Simulation summary

Calculations on the (100) surface of Co2Al (Cmmm) (8.0 Å film) with r2SCAN (remark: doubtful) yield a WF of 4.8 eV. Calculations on a CaNi4Sn6(001) slab (I-42m) (4.7 Å film) with optB88-vdW yield a WF of 4.2 eV. With PBEsol, we obtain for an Al3CrLa2(10-10) slab (P63/mmc) (14.8 Å film) a WF of 2.9 eV. Calculations on a (100)-cut slab of C2Nb2Zr (about 10 Å thick (on the ordered crystal's own axes)) with PBEsol yield a WF of 3.5 eV. Calculations on a Mo3Ta4(0001) slab (R-3m) (13.1 Å film) with r2SCAN yield a WF of 3.8 eV. With HSE06, we obtain for a (0001)-cut slab of Co3Nb (about 14 Å thick, with Cu for the outermost Co) (remark: doubtful) a WF of 4.8 eV. Calculations on a Nb5TaW2(100) slab (I4/mmm) (4.6 Å film) with HSE06 yield a WF of 4.6 eV. With HISS, we obtain for an AlGe2Pd7(100) slab (I4/mmm) (4.0 Å film) a WF of 4.6 eV. Calculations on a Ba2Ga3Si(11-20) slab (P-6m2) (4.3 Å film) with HSE06 yield a WF of 2.9 eV. With PBEsol, we obtain for an InPt4(001) slab (Imma) (6.9 Å film) a WF of 4.8 eV. Calculations on a CuNi2Ti(100) slab (Pmmn) (8.3 Å film) with r2SCAN yield a WF of 4.6 eV. With HSE06, we obtain for a LaNbSi3(11-20) slab (P63/mmc) (9.3 Å film) a WF of 4.3 eV.